At the r²SCAN level, N at the coincidence interface of Rh(111) with N-terminated wurtzite AlN(000-1) (most stable solute position, Γ = 1/0.75 atoms/nm², 4:3 interface supercell, twisted by 30°, AlN lattice strained -0.1% and -0.1%) (remark: an idealized interface, with no sites tried inside the AlN) shows a nearest Rh neighbor distance of the N solute of 1.90 Å, a Bader charge of the N solute of -0.77 e and a N solute Voronoi volume of 11.4 Å^3.